Simulation summary

[r2SCAN+rVV10] α-cristobalite SiO2(101) slab bearing 4.9 single silanols (≡Si-OH) per square nanometer of surface, loss peak (mostly the umbrella of CH3 bonded to Si) in the infrared difference spectrum (after less before, reacting groups only, field normal to the surface, 20 cm-1 line width) of the step O-SiMe3* + AlMe2(OiPr) → O-AlMe(OiPr)* + SiMe4 (earlier: SiMe3(NMe2) binds at O-H and loses NMe2 as HNMe2), computational cell 1.6 nm² in area (remark: not checked against measurements; the product may have lower forms): IR band strength lost per cell, taken as that of one line with the same peak amplitude = 15 km/mol
[r2SCAN+rVV10] otherwise H-covered Si(110), loss peak (mostly the Si-H stretch of SiH bonded to Ge and two Si) in the infrared difference spectrum (after less before, reacting groups only, field normal to the surface, 20 cm-1 line width) of the step Si2H6(g) → Si2H5* + H* (at two bonded surface atoms (bare Si and bare Ge)), 1.3 nm² cell (remark: not checked against measurements; the product may have lower forms): IR band strength lost per cell, taken as that of one line with the same peak amplitude = 9.2 km/mol